{"formula": "the reaction CH2CC* → CHCC* + H* on Co(0001)", "xc": "rev-vdW-DF2", "remark": "not checked against measurements", "reaction energy (each species adsorbed separately) [eV]": 0.12}
{"formula": "the reaction CH2NCH* → CHNCH* + H* on Si-terminated CoSi2(111)", "xc": "r²SCAN+rVV10//rev-vdW-DF2", "remark": "not checked against measurements", "reaction energy (each species adsorbed separately) [eV]": 0.10}
{"formula": "Co/Si-terminated CoSi(100): SiH₂OC(CH₃)(CHC(CH₃)(O))* -> SiHOC(CH₃)(CHC(CH₃)(O))* + H*", "xc": "optB88-vdW//rev-vdW-DF2", "remark": "not checked against measurements", "reaction energy (each species adsorbed separately) [eV]": 0.49}
{"formula": "the reaction MoF6* + SiI3* → MoF5* + SiFI3* on Si-terminated tetragonal MoSi2(112)", "xc": "RPBE//rev-vdW-DF2", "remark": "this method puts whole depositions too far uphill; an adsorbate has partly split", "reaction energy (each species adsorbed separately) [eV]": -0.39}
{"formula": "the reaction CH3NC(CH3)NC* + O* → CH2NC(CH3)NC* + OH* on Ru(0001)", "xc": "RPBE//rev-vdW-DF2", "remark": "not checked against measurements", "reaction energy (each species adsorbed separately) [eV]": 0.48}
{"formula": "H₂(ads) + Br(ads) → HBr(ads) + H(ads) on Al/Sc-terminated Al₃Sc(111)", "xc": "rev-vdW-DF2", "remark": "not checked against measurements", "reaction energy (each species adsorbed separately) [eV]": 1.31}
{"formula": "CH₂NH₂ dissociation into CH₂ and NH₂ on the Si-terminated (011) surface of IrSi (lattice axes b < a < c)", "xc": "rev-vdW-DF2", "remark": "not checked against measurements", "reaction energy (each species adsorbed separately) [eV]": -0.44}
{"formula": "Cu2O(100) with 5.6 bridging OH per nm² (a model of copper's native oxide)", "case": "reaction O-H* + butanal → O-(butanal·H)*, 1.43 nm² cell", "xc": "rev-vdW-DF2//r²SCAN+rVV10", "remark": "not checked against measurements", "reaction energy (from the separated reactants to the adsorbed products, with the surface annealed) [eV]": -0.82}
{"formula": "breakdown of CCHCHCCCO already adsorbed on molybdenum (111) into CCHCHCC* and CO*", "xc": "rev-vdW-DF2", "remark": "not checked against measurements", "reaction energy (each species adsorbed separately) [eV]": -0.25}
{"formula": "elementary step cyclo[CH(SiI₃)CHCHCHCH]_ads → cyclo[CH(SiI₂)CHCHCHCH]_ads + I_ads at the Si-terminated NiSi₂(111) surface", "xc": "r²SCAN+rVV10//rev-vdW-DF2", "remark": "not checked against measurements", "reaction energy (each species adsorbed separately) [eV]": -1.13}
{"formula": "surface reaction Al(C₂H₅)₂(acac)(ads) → Al(C₂H₅)₂(ads) + acac(ads) on Al/Ni-terminated NiAl(110)", "case": "acac: acetylacetonate", "xc": "optB88-vdW//rev-vdW-DF2", "remark": "this method puts whole depositions too far uphill", "reaction energy (each species adsorbed separately) [eV]": 0.42}
{"formula": "HCN* → CH* + N* over Ir(111) with a CH precoverage of 5.8 per nm²", "case": "1.03 nm² surface supercell", "xc": "RPBE//rev-vdW-DF2", "remark": "not checked against measurements", "reaction energy (each species adsorbed separately) [eV]": -0.42}
{"formula": "Si(111) whose top-layer Si atoms each carry one H", "case": "etch step (*Si)SiCl3 → *SiCl + SiCl2(g) (SiCl2 leaving), surface unit cell of 1.15 nm²", "xc": "r²SCAN+rVV10", "remark": "this method missed its lab check on desorption", "reaction energy (to the separated products) [eV]": 2.00, "desorption energy of the gaseous product [eV]": 0.28}
{"formula": "otherwise H-covered Si(110)", "case": "reaction F* + H* → HF(g) (recombinative desorption) at two bonded surface atoms (Si-F and Ge-H), 1.25 nm² cell", "xc": "HSE06-D3(BJ)//r²SCAN+rVV10 with a CCSD(T) cluster correction", "remark": "not checked against measurements", "reaction energy (to the separated products) [eV]": 2.85, "reaction energy (to the adsorbed products, before desorption) [eV]": 2.68, "desorption energy of the gaseous product [eV]": 0.17}
{"formula": "amorphous Al₂O₃ surface with an OH density of 7.2 nm⁻²", "case": "reaction C6H6N* + H2O → aniline + OH* at a full inhibitor layer of aniline (bound by aniline + OH* → C6H6N* + H2O; 4.5 per nm²), 1.11 nm² surface unit cell", "xc": "HSE06-D3(BJ)//r²SCAN+rVV10", "remark": "r2SCAN+rVV10 missed its lab check on layers' densities and losses; one patch of a glass that a learned potential made; the slab has a lower form", "reaction energy (from the separated reactants to the adsorbed products) [eV]": -0.52, "reaction energy (from the separated reactants to the separated products) [eV]": -0.06, "desorption energy of the gaseous product [eV]": 0.46}
{"formula": "loss of one H atom from adsorbed C₂H₆ to the surface, forming C₂H₅* and H*, on Si-terminated NbSi₂(10-12)", "xc": "rev-vdW-DF2", "remark": "not checked against measurements", "reaction energy (each species adsorbed separately) [eV]": -0.42}
{"formula": "reaction cyclo[CH(Si)CHCHCHCH]* → (Cp)* + Si* on Si-terminated MnP-type RhSi(011) (axes b < a < c)", "xc": "optB88-vdW//rev-vdW-DF2", "remark": "not checked against measurements", "reaction energy (each species adsorbed separately) [eV]": -0.09}
{"formula": "reaction Al(CH3)2Cl* → Al(CH3)2* + Cl* on Al-terminated θ-CuAl2(001) precovered with 15.7 Al per nm²", "case": "1.46 nm² surface supercell", "xc": "optB88-vdW//rev-vdW-DF2", "remark": "this method puts whole depositions too far uphill; the surface itself rearranges", "reaction energy (each species adsorbed separately) [eV]": 0.14}
{"formula": "the reaction Ta((CH3)3CN)(N(CH3)2)3(NH)* + H* → Ta((CH3)3CN)(N(CH3)2)2(NH)* + HN(CH3)2* on N-terminated ε-TaN(10-11)", "xc": "rev-vdW-DF2", "remark": "this method puts whole depositions too far uphill", "reaction energy (each species adsorbed separately) [eV]": -0.55}
{"formula": "non-crystalline SiO₂ of normal mass density from a bond-switching simulation", "case": "reaction Si-O + NH3 → Si-NH2 + H-O of one molecule with one Si-O bond, local geometry of one site selected for a low transition state: Si–O 1.63 Å, Si–O–Si 131°, 4 O nearest neighbours at the attacked Si, 2 Si at the leaving O", "xc": "r²SCAN on r²SCAN+rVV10 geometries", "remark": "the same calculation in r2SCAN+rVV10 missed its lab check on reaction energies; the glass is a bond-switching model", "reaction energy (from the free gas and the empty glass, negative if favourable) [eV]": 0.11}
{"formula": "surface reaction Al(N(CH₃)₂)(ads) + H(ads) → Al(ads) + HN(CH₃)₂(ads) on RhAl(110) with Al/Rh termination", "xc": "RPBE//rev-vdW-DF2", "remark": "this method puts whole depositions too far uphill", "reaction energy (each species adsorbed separately) [eV]": 1.07}
{"formula": "Ti–Br bond scission in TiBr* to give Ti* and Br* on Al-terminated γ-TiAl(110)", "xc": "optB88-vdW//rev-vdW-DF2", "remark": "this method puts whole depositions too far uphill", "reaction energy (each species adsorbed separately) [eV]": 0.87}
{"formula": "phosphosilicate glass (P/Si molar ratio 0.125, simulated as Si₃₂P₄O₇₄)", "case": "reaction P-O + HCl → P-Cl + H-O of one molecule with one P-O bond, one typical scissile bond of 1.57 Å, first coordination shell of the attacked P: 4 O, of the leaving O: 1 P and 1 Si subtending 134°", "xc": "rev-vdW-DF2 on r²SCAN+rVV10 geometries", "remark": "the same calculation in r2SCAN+rVV10 missed its lab check on reaction energies; the glass is a bond-switching model", "reaction energy (from the free gas and the empty glass, negative if favourable) [eV]": 0.54}
{"formula": "AlN(0001) with three NH₂ and one NH₃ per four surface Al atoms", "case": "reaction Ru(cymene)(chd) → Ru(cymene)* + chd (Ru(cymene)(chd) = (1,3-cyclohexadiene)(p-cymene)ruthenium), 1.00 nm² surface unit cell", "xc": "rev-vdW-DF2//r²SCAN+rVV10", "remark": "not checked against measurements; crowded by its periodic images; the polar slab has an unscreened field", "reaction energy (from the separated reactants to the separated products) [eV]": 1.93}
{"formula": "amorphous Si₃N₄, surface groups: 4.3 NH₂/nm² + 4.3 NH/nm²", "case": "reaction N-H* + HfCp(NMe2)3 → N-Hf(C5H5)(NMe2)2* + HNMe2 (HfCp(NMe2)3 = (cyclopentadienyl)tris(dimethylamido)hafnium) at a full inhibitor layer of CF3COOH (bound by CF3COOH + NH2* → C2O2F3* + NH3; 3.4 per nm²), 1.16 nm² surface unit cell", "xc": "optB88-vdW//r²SCAN+rVV10", "remark": "not checked against measurements; its edge-sharing tetrahedra may be unusually reactive; one patch of a glass that a learned potential made; the slab has a lower form", "reaction energy (from the separated reactants to the separated products) [eV]": 0.47}
{"formula": "hydroxylated m-ZrO₂(-111) surface (4.5 bridging OH/nm²)", "case": "reaction [C5H7O2]* + MoO2Cl2 → Cl* + [C5H7O2]MoO2Cl* at a full inhibitor layer of acetylacetone (enol) (bound by Hacac + OH* → C5H7O2* + H2O; 3.0 per nm²), 1.33 nm² surface unit cell", "xc": "optB88-vdW//r²SCAN+rVV10", "remark": "not checked against measurements", "reaction energy (from the separated reactants to the adsorbed products) [eV]": -0.37}
{"formula": "Pt(CH₃)₂_ads + H_ads → Pt(CH₃)_ads + CH₄_ads over PtSi(011) with Si termination (cell axes b < a < c)", "xc": "optB88-vdW//rev-vdW-DF2", "remark": "this method puts whole depositions too far uphill; a pose with a barely broken bond is lower", "reaction energy (each species adsorbed separately) [eV]": 0.17}
{"formula": "BPSG (Si₂₈B₆P₄O₇₅ model, Si:B:P = 14:3:2)", "case": "reaction Si-O + H2 → Si-H + H-O of one molecule with one Si-O bond, local geometry of one site selected for a low transition state: Si–O 1.6 Å, Si–O–Si 149°, 4 O nearest neighbours at the attacked Si, 2 Si at the leaving O", "xc": "r²SCAN+rVV10", "remark": "this method missed its lab check on reaction energies; the glass is a bond-switching model", "reaction energy (from the free gas and the empty glass, negative if favourable) [eV]": 0.93}
{"formula": "elementary step CH₃CH(CH₃)OH* + * → CH₃C(CH₃)OH* + H* on Cu(111)", "xc": "optB88-vdW//rev-vdW-DF2", "remark": "not checked against measurements", "reaction energy (each species adsorbed separately) [eV]": 1.02}
{"formula": "amorphous HfO₂ surface with an OH density of 6.7 nm⁻²", "case": "reaction O-H* + HfCp2Me2 → O-Hf(C5H5)2Me* + CH4 (HfCp2Me2 = bis(cyclopentadienyl)dimethylhafnium) at a full inhibitor layer of acetic acid (bound by AcOH + OH* → C2H3O2* + H2O; 6.7 per nm²), less one molecule per cell,, 1.19 nm² surface unit cell", "xc": "ωB97M-V//r²SCAN+rVV10", "remark": "not checked against measurements; a surface atom is drawn up, over an unknown barrier; one patch of a glass that a learned potential made", "reaction energy (from the separated reactants to the adsorbed products) [eV]": -1.71, "reaction energy (from the separated reactants to the separated products) [eV]": -1.44}
{"formula": "the reaction Al(CH3CH(CH2)CH3)(EtCp)* → Al(CH3CH(CH2)CH3)* + (EtCp)* on Al-terminated RuAl(100)", "xc": "rev-vdW-DF2", "remark": "this method puts whole depositions too far uphill", "reaction energy (each species adsorbed separately) [eV]": 0.40}
{"formula": "W(110) with a terrace Cl density of 5.3 per nm²", "case": "etch step *WO2 + *Cl → WO2Cl(g) (the W is an adatom, and takes Cl from the terrace), surface unit cell of 1.13 nm²", "xc": "rev-vdW-DF2//r²SCAN+rVV10", "remark": "not checked against measurements; the open-shell product is less sure", "reaction energy (to the separated products) [eV]": 5.08, "desorption energy of the gaseous product [eV]": 4.83, "desorption energy of the gaseous product (from its lowest adsorbed form found) [eV]": 5.18}